Germanium at the thallium position (GeTl) in Tl2CuAgCl6 (#139) (substituted fraction x = 1/8) was studied in PBEsol, where its density of states within about 0.4 eV of the Fermi energy equals 0.254 states/eV per atom.